First-principles data

compound, case, method, remark, result
amorphous SiO2 (4.1 OH per nm²) after chemisorption of CoCp2 as O-Co(C5H5)* at O-H* sites with release of CpH, "H2 adsorbed, 1.45 nm² surface unit cell", transition-state theory on rev-vdW-DF2//r2SCAN+rVV10, not checked against measurements; one patch of a glass that a learned potential made; the precursor's own reaction is doubtful; the slab has a lower form, "Arrhenius activation energy E_a,des for desorption of the intact molecule, T = 250 °C 0.77 eV; log10 of the first-order rate constant for molecular desorption in s⁻¹ at 150 °C 6.6; log10 of the first-order rate constant for molecular desorption in s⁻¹ at 250 °C 8.3; log10 of the first-order rate constant for molecular desorption in s⁻¹ at 350 °C 9.5; log10 of the first-order rate constant for molecular desorption in s⁻¹ at 450 °C 10.4"
bare W(110), "tetrakis(dimethylamido)hafnium adsorbed on a full inhibitor layer of pentanenitrile (bound by BuCN → C5H8N* + ½ H2; 2.7 per nm²), 1.48 nm² cell", transition-state theory on optB88-vdW//r2SCAN+rVV10, not checked against measurements; with estimated vibrations, "Arrhenius activation energy E_a,des for desorption of the intact molecule, T = 250 °C 0.96 eV; log10 of the first-order rate constant for molecular desorption in s⁻¹ at 150 °C 7.6; log10 of the first-order rate constant for molecular desorption in s⁻¹ at 250 °C 9.8; log10 of the first-order rate constant for molecular desorption in s⁻¹ at 350 °C 11.3"
amorphous HfO2 with 6.7 OH per 100 Å² of surface, "tetrakis(dimethylamido)hafnium adsorbed on a full inhibitor layer of FC6H4NH2 (bound by FC6H4NH2 + OH* → C6H5NF* + H2O; 3.3 per nm²), less one molecule per cell,, 1.19 nm² surface unit cell", transition-state theory on r2SCAN+rVV10, not checked against measurements; one patch of a glass that a learned potential made; with estimated vibrations, "Arrhenius activation energy E_a,des for desorption of the intact molecule, T = 250 °C 1.08 eV; log10 of the prefactor of molecular desorption in s⁻¹ at 250 °C 19.1; log10 of the first-order rate constant for molecular desorption in s⁻¹ at 150 °C 6.3; log10 of the first-order rate constant for molecular desorption in s⁻¹ at 250 °C 8.7; log10 of the first-order rate constant for molecular desorption in s⁻¹ at 350 °C 10.4"
clean Ru(0001), "Co(CO)3(NO) adsorbed on a full inhibitor layer of (dimethylamino)trimethylsilane (bound by SiMe3(NMe2) → SiC5H14N* + ½ H2; 1.9 per nm²), less one molecule per cell,, 1.57 nm² surface unit cell", transition-state theory on r2SCAN+rVV10, not checked against measurements; with estimated vibrations, "Arrhenius activation energy E_a,des for desorption of the intact molecule, T = 250 °C 3.87 eV; log10 of the prefactor of molecular desorption in s⁻¹ at 250 °C 19.6; log10 of the first-order rate constant for molecular desorption in s⁻¹ at 150 °C -26.5; log10 of the first-order rate constant for molecular desorption in s⁻¹ at 250 °C -17.6; log10 of the first-order rate constant for molecular desorption in s⁻¹ at 350 °C -11.7"
clean TiN(100), "MoCl5 adsorbed on a full inhibitor layer of 1,3-diisopropylimidazol-2-ylidene (bound by IiPr → C9H15N2* + ½ H2; 1.7 per nm²), 1.78 nm² surface unit cell", transition-state theory on r2SCAN+rVV10, not checked against measurements; its electronic state is in doubt; with estimated vibrations, "Arrhenius activation energy E_a,des for desorption of the intact molecule, T = 400 °C 4.30 eV; log10 of the prefactor of molecular desorption in s⁻¹ at 400 °C 18.7; log10 of the first-order rate constant for molecular desorption in s⁻¹ at 250 °C -22.7; log10 of the first-order rate constant for molecular desorption in s⁻¹ at 400 °C -13.5; log10 of the first-order rate constant for molecular desorption in s⁻¹ at 550 °C -7.6"